Simulation summary

| crystal | symmetry | case | functional | remark | result |
|---|---|---|---|---|---|
| rutile SnO2 | P42/mnm | - | DFT-PBEsol | - | lowest zone-center optical phonon frequency (negative if imaginary) 102.6 cm^-1 |
| fluorite-type PtSn2 | Fm-3m | -2.4% biaxial strain in the (001) plane | DFT-PBE | - | lowest zone-center optical phonon frequency (negative if imaginary) 125.4 cm^-1 |
| Ca6BiSbN2 | Fm-3m | - | DFT (r2SCAN) | - | lowest zone-center optical phonon frequency (negative if imaginary) 81.45 cm^-1 |
| Ga5ScN6 | P3m1 | - | DFT-PBE | - | lowest zone-center optical phonon frequency (negative if imaginary) 60.32 cm^-1; average high-frequency dielectric constant 6.242; mean long-wavelength refractive index 2.498 |
| ordered Ga0.5Al0.5N | P3m1 | - | PET-OMAD-S (machine-learned potential) | - | lowest zone-center optical phonon frequency (negative if imaginary) 173.7 cm^-1 |
| A15 V3Ge | - | - | PET-OMAD-S (machine-learned potential) | - | lowest zone-center optical phonon frequency (negative if imaginary) 136.5 cm^-1 |
| ordered Zr0.5Ti0.5S2 | P-3m1 | +5.4% shear strain between [0001] and [1-100] | PBE+D3(BJ) | - | lowest zone-center optical phonon frequency (negative if imaginary) 29.10 cm^-1 |
| BiSb (bismuth antimonide) | R3m | - | PET-OMAD-S (machine-learned potential) | - | lowest zone-center optical phonon frequency (negative if imaginary) 81.41 cm^-1 |
| PtO2 (platinum dioxide) | - | two-dimensional structure, +0.8% biaxial strain in its plane | PW91 | - | lowest zone-center optical phonon frequency (negative if imaginary) 473.5 cm^-1 |
| TiNb2TaC4 | P2/m | +3.6% uniaxial strain along [010] | PET-MAD-S 1.6 (machine-learned potential) | - | lowest zone-center optical phonon frequency (negative if imaginary) 96.45 cm^-1 |
| Al3BN4 | P-43m | - | r²SCAN+D4 | - | lowest zone-center optical phonon frequency (negative if imaginary) 352.0 cm^-1; average high-frequency dielectric constant 4.478 |
| Cd2HfSnO6 | C2/m | - | SevenNet-0+D3(BJ) (machine-learned potential) | - | lowest zone-center optical phonon frequency (negative if imaginary) -47.32 cm^-1 |
| Li2NbBiS6 | R-3 | - | MACE-MPA-0 (machine-learned potential) | doubtful: it relaxed to a cell whose proportions differ from the given one's by over 8% | lowest zone-center optical phonon frequency (negative if imaginary) -84.49 cm^-1 |
| CaZnGeSe3 | P-6 | - | DFT-PBE | - | lowest zone-center optical phonon frequency (negative if imaginary) -130.3 cm^-1 |
| CaCd2As2 | P-3m1 | -1% biaxial strain in the (0001) plane | SevenNet-0 (machine-learned potential) | - | lowest zone-center optical phonon frequency (negative if imaginary) 57.78 cm^-1 |
| CuPt-ordered InP0.5As0.5 | - | +0.5% uniaxial strain along [0001] | PBE+D3(BJ) | - | lowest zone-center optical phonon frequency (negative if imaginary) 43.39 cm^-1 |
| TaIr2WO8 | Cmm2 | - | PET-OMAD-S (machine-learned potential) | doubtful: it relaxed to a cell whose proportions differ from the given one's by over 8% | lowest zone-center optical phonon frequency (negative if imaginary) 132.3 cm^-1 |
| L12 FeNi3 | Pm-3m | - | MEAM (force field) | - | lowest zone-center optical phonon frequency (negative if imaginary) 207.6 cm^-1 |
| Ni2Cu2CdGe | P-6m2 | - | PET-OMat-S (machine-learned potential) | - | lowest zone-center optical phonon frequency (negative if imaginary) -42.76 cm^-1 |
| NiCoAl2 | R3m | - | PET-OMat-S (machine-learned potential) | - | lowest zone-center optical phonon frequency (negative if imaginary) 110.1 cm^-1 |
| fluorite-type Al2Cu | Fm-3m | -3% biaxial strain in the (001) plane | PBEsol+D3(BJ) | - | lowest zone-center optical phonon frequency (negative if imaginary) 278.0 cm^-1 |
| KSn2AsBr2 | P-6m2 | +2.4% shear strain between [0001] and [11-20] | PET-MAD-S 1.6 (machine-learned potential) | - | lowest zone-center optical phonon frequency (negative if imaginary) 44.81 cm^-1 |
| Ga2Cu | P4/mmm | on the lattice of Al2Cu | PET-OMat-S (machine-learned potential) | - | lowest zone-center optical phonon frequency (negative if imaginary) 25.08 cm^-1 |
| hexagonal lithium antimonide | P6_3/mmc | on the lattice of Li3Bi | DFT-PBEsol | - | lowest zone-center optical phonon frequency (negative if imaginary) 51.24 cm^-1; average high-frequency dielectric constant 8.357; mean long-wavelength refractive index 2.891 |
| NiSi2 | Fm-3m | - | PET-OMAD-S (machine-learned potential) | - | lowest zone-center optical phonon frequency (negative if imaginary) 312.6 cm^-1 |
| InBSeF4 | F-43m | - | DFT-PBE | doubtful | lowest zone-center optical phonon frequency (negative if imaginary) -42.56 cm^-1 |
| Ca4Bi2O | I4/mmm | - | DFT (LDA) | - | lowest zone-center optical phonon frequency (negative if imaginary) 61.74 cm^-1 |
| Si3C5 | P-43m | -1.5% biaxial strain in the (001) plane | PBE+D3 | - | lowest zone-center optical phonon frequency (negative if imaginary) 387.2 cm^-1 |
| γ-MoC | P-6m2 | - | BLYP | - | lowest zone-center optical phonon frequency (negative if imaginary) 472.9 cm^-1 |
| Al3PAs2 | I-4m2 | - | GFN1-xTB (tight binding) | - | lowest zone-center optical phonon frequency (negative if imaginary) 62.26 cm^-1 |
| ZrS2 (zirconium disulfide) | P-3m1 | - | optB88-vdW | - | lowest zone-center optical phonon frequency (negative if imaginary) 145.5 cm^-1 |
| ordered In0.5Al0.5P0.5As0.5 | P3m1 | - | DFT (LDA) | - | lowest zone-center optical phonon frequency (negative if imaginary) 59.90 cm^-1 |